DFT results

| formula | symmetry | theory | compression modulus [GPa] |
|---|---|---|---|
| MgInCrO4 (magnesium indium chromium oxide) | No. 91 | r2SCAN+U | 177 |